Computed values

calcite-type FeBO3 by r²SCAN → enthalpy of formation -2.12 eV/atom
YFe5Si3 [P4/mmm] by r²SCAN → enthalpy of formation -0.38 eV/atom
monoclinic In2Ga4O9 [C2/m] by r²SCAN → enthalpy of formation -2.00 eV/atom
Al2Ge4O11 [P-1] by r2SCAN+rVV10 → enthalpy of formation -2.19 eV/atom
rhombohedral TlLaSe2 [R-3m] by r²SCAN → enthalpy of formation -1.67 eV/atom
cubic Ti6IrGa [Pm-3] by LDA → enthalpy of formation -0.47 eV/atom
tetragonal Ba4Bi2O [I4mm] by HSE06 → enthalpy of formation -1.60 eV/atom
tetragonal SrNb4O6 [P4/mmm] by r²SCAN → enthalpy of formation -2.64 eV/atom
cubic LaGaO3 [Pm-3m] by HSE06 → enthalpy of formation -2.75 eV/atom
orthorhombic Ba3Pd6Pb5 [Immm] by r²SCAN → enthalpy of formation -0.57 eV/atom
triclinic La2W2O9 by HSE06 → enthalpy of formation -2.84 eV/atom [experimental value: formation enthalpy -3707 kJ/mol, or -2.955 eV/atom]
rhombohedral Ti8O13 [R-3] by r2SCANh → enthalpy of formation -3.21 eV/atom